{"compound": "reduced-density amorphous InGaZnO4 (ρ = 5.53 g cm⁻³)", "system": "O atom (bonded to 2 Ga and 1 Zn; 3.50 Å from the defect) at an O vacancy (charge +2; the missing O was bonded to 3 In and 1 Ga; nearest metals Ga at 2.1 Å, In at 2.3 Å, In at 2.6 Å, In at 2.6 Å and Ga at 3.3 Å)", "method": "r2SCAN", "remark": "not checked against measurements; a learned potential made the glass; includes a lasting rearrangement of the glass; without the cell's charged background, about 0.2 eV higher per unit of positive charge; with the core hole its sign may differ", "initial-state O 1s core-level binding energy shift relative to the O average in the defect-free film [eV]": 0.35, "initial-state O 1s core-level shift (CLS) from the same atom's binding energy in the pristine structure [eV]": 0.20}